Calculated properties

DFT-LDA predicts that TiAg$_{3}$Se$_{4}$ (titanium silver selenide) in P$\bar{4}$3m, #215 has a density of states N(E) averaged over approximately E$_{F}$ ± 0.2 eV of 0.697 states/eV per atom. DFT (PBEsol) gives Ba$_{2}$Ni$_{2}$In intermetallic in R$\bar{3}$m, #166 (at 1 GPa) a density of states N(E) averaged over approximately E$_{F}$ ± 0.2 eV of 1.007 states/eV per atom. DFT-LDA gives WNi2Au in P4/mmm a density of states N(E) averaged over approximately E$_{F}$ ± 0.2 eV of 0.580 states/eV per atom and an average v$_{F}$ of 4.457 10⁵ m/s. hybrid DFT (HSE06) predicts that Zr2Co2Ag in Immm (+0.75% biaxial strain in the (001) plane) (remark: doubtful: it relaxed to a cell whose proportions differ from the given one's by over 8%) has a density of states N(E) averaged over approximately E$_{F}$ ± 0.2 eV of 0.546 states/eV per atom, a DOS spin polarization near E$_{F}$ of -11.10 %, a largest local spin magnetic moment μ$_{spin}$ of 1.718 μB, a total energy per atom referenced to zero strain of 0.915 meV atom⁻¹ and a mean in-plane stress σ$_{∥}$ (positive = tensile) of 1.060 GPa. DFT (PBEsol) gives RuCu$_{4}$ intermetallic in R$\bar{3}$m, #166 a density of states N(E) averaged over approximately E$_{F}$ ± 0.2 eV of 0.693 states/eV per atom, an isotropic shear modulus μ (Hill approximation) of 68.97 GPa, a Hill-averaged Young's modulus of 185.2 GPa, an elastic tensor component C$_{11}$ of 315.6 GPa, an elastic tensor component C$_{12}$ of 171.0 GPa and an elastic tensor component C$_{13}$ of 117.8 GPa. DFT (PBEsol) gives PtPdSi$_{4}$ (platinum palladium silicide) in P4/mmm, #123 (at 10 GPa) a density of states N(E) averaged over approximately E$_{F}$ ± 0.2 eV of 0.234 states/eV per atom. DFT-LDA gives VNb in P4/nmm a density of states N(E) averaged over approximately E$_{F}$ ± 0.2 eV of 1.457 states/eV per atom and an average v$_{F}$ of 3.946 10⁵ m/s. DFT (PBEsol) gives MgNi$_{2}$Al intermetallic in P4/mmm, #123 a density of states N(E) averaged over approximately E$_{F}$ ± 0.2 eV of 0.512 states/eV per atom, an average v$_{F}$ of 4.858 10⁵ m/s, an isotropic shear modulus μ (Hill approximation) of 53.33 GPa, a Hill-averaged Young's modulus of 139.7 GPa, an elastic tensor component C$_{11}$ of 165.5 GPa and an elastic tensor component C$_{12}$ of 98.36 GPa. LAK predicts that Ag in Fm$\bar{3}$m, #225 ((111) in-plane biaxial strain of +3%) has a density of states N(E) averaged over approximately E$_{F}$ ± 0.2 eV of 0.278 states/eV per atom, an average v$_{F}$ of 14.41 10⁵ m/s, an isotropically averaged Drude plasma energy of 8.827 eV, a ħω_p,ab of 8.791 eV, an intraband plasma energy for polarisation parallel to the c axis of 8.898 eV and a (ρλ)_avg over directions of 9.330 10⁻¹⁶ Ω m². Experiment gives unstrained Ag (Fm-3m) a plasma energy of 9.1 eV (300 K, infrared Drude fit), a plasma energy of 9.2 eV (Drude fit with constant interband permittivity) and a plasma energy of 9.01 eV. v2-sregTM gives Ge5C3 in Cm (+2% biaxial strain in the (001) plane, other dimensions held) a density of states N(E) averaged over approximately E$_{F}$ ± 0.2 eV of 0.093 states/eV per atom. hybrid DFT (HSE06) gives ZrTiAg2Si4 in P4mm a density of states N(E) averaged over approximately E$_{F}$ ± 0.2 eV of 0.349 states/eV per atom. vdW-DF3-opt2 predicts that SrMg$_{2}$PtIn intermetallic in I4mm, #107 has a density of states N(E) averaged over approximately E$_{F}$ ± 0.2 eV of 0.538 states/eV per atom. DFT (PBEsol) predicts that NaAlVO$_{4}$ (sodium aluminum vanadium oxide) in I$\bar{4}$, #82 has a density of states N(E) averaged over approximately E$_{F}$ ± 0.2 eV of 0.655 states/eV per atom, a DOS spin polarization near E$_{F}$ of 100 %, an isotropic shear modulus μ (Hill approximation) of 18.29 GPa, a Hill-averaged Young's modulus of 48.04 GPa, an elastic tensor component C$_{11}$ of 73.98 GPa and an elastic tensor component C$_{12}$ of 29.40 GPa. DFT (PBEsol) predicts that V$_{2}$Rh$_{3}$ intermetallic in Immm, #71 (at 4 GPa) has a density of states N(E) averaged over approximately E$_{F}$ ± 0.2 eV of 1.050 states/eV per atom. HISS predicts that ZrOsGe (zirconium osmium germanide) in P$\bar{6}$2m, #189 has a density of states N(E) averaged over approximately E$_{F}$ ± 0.2 eV of 0.372 states/eV per atom. DFT (r2SCAN) gives In$_{2}$Ga$_{2}$N$_{3}$Sb in Amm2, #38 (remark: doubtful) a density of states N(E) averaged over approximately E$_{F}$ ± 0.2 eV of 0.139 states/eV per atom.